compound, system, method, shortest S–O interatomic distance [Å], shortest O–H interatomic distance [Å]
gaseous H2SO4⁻, "doublet, in loosely held pieces, anion of: sulfuric acid", ωB97X-D3(BJ), 1.468, 0.969